First-principles data

compound & system & theory & remark & mean length of the stretching bonds [Å] \\
\hline
OH-terminated α-cristobalite SiO$_{2}$(101) with 4.9 single Si-OH groups per nm² & band of the symmetric C-H stretch of CH2 bonded to C and N (mixed with the symmetric C-H stretch of CH3 bonded to C; one mode per cell) at the reacting site after the step O-H* + SiMe3(NEt2) → O-SiMe2(NEt2)* + CH4, 1.6 nm² cell & PBEsol & the product may have lower forms & 1.105 \\